First-principles data

Pt$_4$CoAl$_3$ (space group P3m1, No. 156)
functional: PET-OMat-S (machine-learned potential)
bulk modulus: 170 GPa

LaLuAl$_2$O$_6$ (space group R32, No. 155)
functional: HSE06@PBE
computed smallest direct gap: 7.105 eV

Mg2Pb (space group Fm-3m), +2% uniaxial strain along [110], other dimensions held
functional: GGA-PBEsol
density of states within about 0.2 eV of the Fermi level: 0.108 states/eV per atom
energy relative to the unstrained cell: 2.084 meV/atom
uniaxial stress, positive in tension: 1.272 GPa

paraelectric LiNbO$_3$ (space group R$\bar{3}$c, No. 167), (0001) in-plane biaxial strain of +0.5%
functional: MS2
computed smallest direct gap: 2.819 eV
experiment: unstrained LiNbO3 (R3c): smallest direct gap 4.3 eV (single crystal, 298 K, direct transition)